Calculated properties

At the r²SCAN level, a Nb-for-Mg substitution (4-fold site) in magnesium orthosilicate in No. 36 (1/12 substitution) shows a total magnetization of the cell of 1 Bohr magnetons and a largest local spin magnetic moment μ_spin of 0.607 Bohr magnetons.